First-principles data

HSE03 run on Li2MgIn (Fm-3m) finished: average DOS within approximately ±0.4 eV of the Fermi level = 0.268 states/eV per atom
vdW-DF-cx run on LaPtI (P-3m1), sheet, 1 monolayer finished: electron affinity = 3.81 eV
LDA run on Mg2CdSe3 (Cc) (remark: doubtful: it includes the strain energy of another functional's geometry) finished: formation energy = -1.03 eV/atom
SCAN+rVV10 run on AlBN2 (R3m), (11-20) surface, 5.7 Å film (remark: doubtful: it includes the strain energy of another functional's geometry) finished: E_surf = 1.08 J m-2
HSE06 run on Ti4SnN2O (P-6m2) finished: computed energy band gap = 0.00 eV
WC run on SnGe4Si (P3m1), Bi replacing Ge (next to 1 Si and 3 Sn), 1/16 substitution (remark: doubtful: it includes the strain energy of another functional's geometry) finished: substitution energy = 1.04 eV
HSE03 run on ordered In0.75Ga0.25P0.5Sb0.5 (Pm), neutral missing P atom (next to 2 Ga and 2 In), simulation box of 32 atoms finished: average DOS within approximately ±0.4 eV of the Fermi level = 0.150 states/eV per atom
r2SCAN run on Mg8YAg4 (C2/m), neutral Mg on the Ag site, simulation box of 26 atoms finished: mean outward relaxation of the nearest neighbours around the defect = 0.048 Å, displacement d_max of the most displaced host atom = 0.079 Å
rev-vdW-DF2 run on RuNi2Cu2 (R-3m), (10-11) surface, 6.6 Å film (remark: doubtful: it includes the strain energy of another functional's geometry) finished: E_surf = 2.38 J m-2
LDA run on Cd2Zn5S7 (R3m), neutral missing Zn atom (site 1 of 5), simulation box of 42 atoms finished: computed widest band gap in the vicinity of the Fermi level = 1.495 eV, computed E_gap (HOMO-LUMO) = 0.000 eV
PBEsol run on A15 Cr3Rh, Co replacing Rh, 1/8 substitution finished: average DOS within approximately ±0.4 eV of the Fermi level = 1.385 states/eV per atom, spin polarization P close to the Fermi level = -0.74 %, net spin magnetic moment per cell = 3.14 Bohr magnetons, highest spin magnetic moment among all atomic sites = 0.874 Bohr magnetons
HSE06 run on LaGa4Al (Cmcm), (110) surface, slab thickness = 12.9 Å (remark: doubtful: it includes the strain energy of another functional's geometry) finished: E_surf = 0.66 J m-2